DFT (PBEsol) gives a neutral H interstitial in ScIn2GaN4 (space group P3m1) (32-atom cell, from the pure elements) a formation energy of 1.13 eV.

DFT-LDA predicts that a Sb-on-Ti substitution (SbTi) in HfTiSe4 (space group P-3m1, trigonal) (1/4 substitution) has an electronic DOS in a window of about ±0.4 eV centered on the Fermi energy of 0.255 states/eV per atom.

DFT (PBE) predicts that a neutral C-on-Si antisite in TaSiC2 (space group P3m1) (36-atom cell, from the pure elements) has a formation energy of 4.00 eV.

DFT-LDA predicts that ZrTiSi4(010) surface (space group Amm2, orthorhombic) (5.4 Å thin film) has a WF of 4.34 eV.

DFT (PBE) predicts that neutral H at an interstitial site (H_i) in Al5BP6 (space group Cm, monoclinic) (simulation box of 36 atoms) has a maximum host-atom displacement of 0.674 Å.

DFT (PBE) predicts that a neutral C vacancy (VC) (site 1 of 6) in PbSi5C6 (space group P3m1, trigonal) (36-atom cell, μi = μi(pure element)) has a formation energy of -2.18 eV.

DFT (PBEsol) gives Zn2STe(11-20) surface (space group R3m, rhombohedral) (6.1 Å thin film) an avg. NN distance rNN of 2.354 Å, a slab thickness between the outermost nuclei of 4.695 Å and a shortest interatomic distance of 2.249 Å.

r2SCAN meta-GGA predicts that hexagonal Lu2O3(0001) surface (11.5 Å thin film) (remark: doubtful: it includes the strain energy of another functional's geometry) has a specific surface energy of 1.01 J/m^2.